{"compound": "bare bixbyite Y2O3(111)", "system": "recoil ejection of O from the surface, kick along the outward normal to the O atom, which has 3 O-Y bonds to the surface and is outermost, 1.94 nm² cell at 0 K, one trajectory after a recoil of 10.19 eV", "method": "r²SCAN molecular dynamics", "height of the O atom above its initial position at 55.73 fs [Å]": 3.54, "height of the O atom above its initial position at 69.08 fs [Å]": 4.06}
{"compound": "indium mononitride (InN)", "space_group": "P63mc, No. 186", "system": "(10-10) cleavage, wurtzite structure, cut between atomic planes 2.05 Å apart, with In and N outermost on both sides", "method": "r²SCAN+rVV10 on r²SCAN geometries", "remark": "not checked against measurements", "relaxed cleavage energy (sum over both faces, 1×1 cell) [J m⁻²]": 3.24, "unrelaxed work of separation (both surfaces combined) [J m⁻²]": 3.77, "maximum traction under rigid separation (estimated at the r2SCAN peak-traction opening) [GPa]": 26.1}
{"compound": "diffusion of the Mo vacancy along the coincidence interface of tetragonal MoSi2(110) with two sheets of graphene", "system": "matched at 4:13 surface cells, rotated by 13.9°, graphene strained by 2.1% and 1.8%", "method": "RPBE+D4", "remark": "the same calculation in r2SCAN missed its lab check; an idealized interface; its electronic state is unsure; its dispersion energy is unsure", "migration barrier along the easiest direction, referenced to bulk [eV]": -2.98, "migration barrier in the easiest direction minus the bulk's, plus the segregation energy [eV]": -5.18}
{"compound": "electron-impact fragmentation of Mn(NH2)(CO)3 gas into the positive ion Mn(CO)3⁺ and the negative ion NH2⁻", "method": "B2GP-PLYP-D3(BJ)//ωB97X-D3(BJ)", "remark": "not checked against measurements", "thermochemical onset at 0 K [eV]": 10.10}
{"compound": "niobium trialuminide (NbAl3)", "space_group": "I4/mmm, No. 139", "system": "D022 structure, in tension along [111], other stresses relaxed", "method": "r²SCAN", "d(Nb–Al) of the most stretched bond at tensile strain ε = 0% [Å]": 2.875, "d(Nb–Al) of the most stretched bond at tensile strain ε = 1% [Å]": 2.897, "d(Nb–Al) of the most stretched bond at tensile strain ε = 2.5% [Å]": 2.931, "d(Nb–Al) of the most stretched bond at tensile strain ε = 5% [Å]": 2.989, "d(Nb–Al) of the most stretched bond at tensile strain ε = 7.5% [Å]": 3.047, "d(Nb–Al) of the most stretched bond at tensile strain ε = 10% [Å]": 3.105}
{"compound": "formation of Ta(CH3O)4* and CH3OH* from Ta(CH3O)5* and H* on the nitrogen-terminated (10-11) facet of ε-TaN", "method": "optB88-vdW//rev-vdW-DF2", "remark": "the same calculation in rev-vdW-DF2 missed its lab check; the saddle is only one stage's, and another may be higher; DFT didn't follow the whole path", "activation energy relative to the separately adsorbed reactants [eV]": 2.18}
{"compound": "aqueous cleavage of the Si-O bond of Si(OH)3-OH by water (helped by ethylenediamine)", "system": "3 further explicit waters, etchant at 1 mol/L, associative path", "method": "r²SCAN-D4/SMD//B3LYP-D4", "remark": "this method missed its lab check", "Gibbs energy of activation at 25 °C taken as the largest increase from the reactants or any preceding minimum [kJ mol⁻¹]": 50.4, "decadic logarithm of the Eyring–Polanyi rate per bond in s⁻¹ at 25 °C with etchant at 1 mol dm⁻³": 4.0}
{"compound": "β-trisilicon tetranitride", "system": "vanadium-on-Si substitution, charge -2, spin 3/2, about Cs symmetry, nucleus: V with 4 N at 1.98 to 2.00 Å, part of the defect and with the most spin", "method": "r²SCAN on HSE06 geometries", "Voronoi spin population of the atom [electrons]": 2.429}